Computed values

## CrSiTeO7 in P1, No. 1
r²SCAN+rVV10 results
calculated band gap: 0.00 eV

## PdNi2Co15 in P-31m, No. 162
r2SCAN results
net magnetic moment: 1.70 μB per atom

## InBiO2 in P6_3/mmc, No. 194
r²SCAN+rVV10 results
density: 8.90 g/cm³
energy above competing phases: 59 meV/atom
cohesive energy: 4.14 eV/atom
states at Fermi level: 0.13 per eV per atom

## Ga8Si in C2/m, No. 12
r2SCAN results
volume: 19.6 Å³ per atom

## Pt6VHf in Fm-3m, No. 225
r2SCAN results
volume: 15.5 Å³ per atom

## Mn3ZnO4 in Pmm2, No. 25, (021) surface plane
r²SCAN+U results
remark: may be polar
surface energy: 1.38 J/m²

## InYN2 in R-3m, No. 166
r2SCAN results
volume: 13.6 Å³ per atom

## Nb2TaN5 in Cmcm, No. 63
r²SCANh results
net magnetic moment: 0.00 μB per atom

## MnMo in Fd-3m, No. 227, (211) surface plane
PBEsol results
surface energy: 3.16 J/m²

## MnNiSi in Pnma
r2SCAN results
volume: 12.0 Å³ per atom

## Co4FeY in F-43m, No. 216
r2SCAN results
net magnetic moment: 1.51 μB per atom

## PtOF2 in Pnnm, No. 58
r²SCAN+rVV10 results
formation energy: -1.16 eV per atom

## MgBa2Se4 in C222, No. 21, (021) surface plane
r²SCAN+rVV10 results
surface energy: 0.43 J/m²

## Na4Ni3AuF12 in P21/c
r2SCAN results
volume: 12.0 Å³ per atom

## Na2CdOF2 in P4/nmm
HSE06 results
calculated band gap: 1.93 eV

## CuSm2BaO5 in P4/mbm, No. 127
a test of r²SCAN's magnetic order (no splitting calculated) results
mean altermagnetic splitting in HSE06: 0.000 eV